Simulation summary

When a (0001) slab of Pt-Ag compound Pt8Ag (P-31m) (d_slab = 20.4 Å) is calculated with DFT (LDA), the density of states within about 0.2 eV of the Fermi energy is 1.607 states/eV per atom.
We ran DFT-PBEsol on the Ti_Y defect in KYIn2Cl6 (potassium yttrium indium chloride) (R3) (1 out of 4) and found that its net μ_spin per cell is 1 μB and its largest atomic spin magnetic moment is 0.833 μB.
We ran DFT-PBEsol on a neutral Pb vacancy in MgPb2SnSe4 (P-1) (32-atom cell, from the pure elements) and found that its formation energy is 1.4 eV.
We ran DFT (LDA) on a sheet of Ta2CrS5Se (Cm) (2 layers) and found that its net magnetic moment μ is 0.2 μB/atom.
When a (010) slab of CdTe (cadmium telluride) (Pbca) (d_slab = 9.2 Å) is calculated with DFT-HSE06, the specific surface energy is 0.1 J m-2.
We ran DFT-r2SCAN on a (010) slab of Rb2AgTaS4 (rubidium silver tantalum sulfide) (Fddd) (d_slab = 6.8 Å) and found that its valence band maximum below the vacuum level is 4.9 eV.
When TaTiCN (R3m) is calculated with DFT-r2SCAN, the unit-cell parameter a is 3.085 angstrom and the c-axis length is 15.21 angstrom.
We ran optB88-vdW on SnHfSe3 (P21/m) and found that its E_form is -1.0 eV/atom.
We ran DFT-PBEsol on the (110) surface of MoPt3 (Pmmm) (4.5 Å film) and found that its work function Φ is 5.5 eV.
We ran DFT-HSE06 on the neutral v_Zr defect in Zr-Au-Sn compound Zr6AuSn (Pm-3) (32-atom supercell) and found that its density of states within about 0.4 eV of the Fermi energy is 0.741 states/eV per atom.
When the Se_In defect in zincblende InP (F-43m) (1 out of 16) is calculated with MACE-MPA-0 (machine-learned potential), the energy of substitution is 2.1 eV.
We ran AM05 on the (110) surface of ZrTaC (C2/m) (12.1 Å film) (remark: doubtful: it includes the strain energy of another functional's geometry) and found that its specific surface energy is 3.0 J m-2.
We ran DFT-HSE06 on a neutral H interstitial in Ba2HgAsBi (Cc) (30-atom cell, from the pure elements) (remark: doubtful: it includes the strain energy of another functional's geometry) and found that its formation energy is 0.9 eV.
When the neutral v_Al defect in ScGa2AlN4 (scandium gallium aluminum nitride) (Cmmm) (32-atom supercell, referenced to the pure elements) is calculated with BLYP (remark: doubtful: it includes the strain energy of another functional's geometry), the formation energy is 7.6 eV.
We ran BEEF-vdW on a neutral Ni vacancy in Ni2Cu7 (P-31m) (27-atom cell, Ni-rich) (remark: doubtful: it includes the strain energy of another functional's geometry) and found that its formation energy is 1.0 eV.
We ran DFT-PBEsol on Ga substituting for Ge in La2Ir4GeAs3 (P-4m2) (1 in 4) and found that its energy of substitution is 0.1 eV.